We ran PBE0 on GaV$_{3}$O$_{8}$ in Cm, monoclinic and found that its computed VBM–CBM gap is 2.97 eV.
We ran r²SCAN+rVV10 on the (20-1) surface of Ag3SbSe2S2 in C2 (remark: perhaps lowered by a distortion) and found that its surface energy per unit area is 0.43 J m⁻².
We ran r²SCAN+rVV10 on the Pd$_{3}$Te$_{4}$ (100) surface in C2/m, monoclinic and found that its work function φ is 4.95 eV.
When hexagonal DyCo3NiC in P6/mmm is calculated with r²SCAN (remark: 4f moments left out; the magnetic order is undecided), the largest local moment is 0.61 μB, the net magnetization is 0.33 T, the modulus of the electron spin polarization P(E$_{F}$) is 55 % and the magnetic energy difference ΔE = E$_{other}$ − E$_{FM}$ (lowest-energy other order) is 3 meV per magnetic atom.
When the CaAu$_{2}$Cd$_{5}$ (112) surface in Immm, orthorhombic is calculated with GGA-PBEsol (remark: perhaps lowered by a distortion), the surface energy per unit area is 0.74 J m⁻².
When NaCaBN$_{2}$ in I-4m2, tetragonal is calculated with r²SCAN, the shear modulus μ is 9 GPa and the E is 26 GPa.
We ran r²SCAN on the ZrFe$_{3}$Ge$_{2}$ (10-13) surface in P6$_{3}$/mmc, hexagonal and found that its work function φ is 4.50 eV.
When RhSbAs in P21/c is calculated with r²SCAN, the shear modulus μ is 81 GPa and the E is 202 GPa.